Simulation summary

DFT-PBEsol gives neutral Al on the Mg site in MgMo4Al (space group C2/m) (36 atoms per supercell) a N(E) within ~0.4 eV of EF of 0.760 states/eV per atom.